DFT results

Crystal, Case, Method, Remark, Lowest Hirshfeld spin population on one carbonyl ligand, Highest Hirshfeld spin population on one carbonyl ligand
gaseous FeI(CO)3, name: tricarbonyliodoiron, ωB97X-D3(BJ), a ground state's spin is unsure, -0.06, -0.02
gaseous Ru(C2Me2)(CO)3⁻, "doublet, anion of: (2-butyne)tricarbonylruthenium", ωB97X-D3(BJ), -, 0.09, 0.15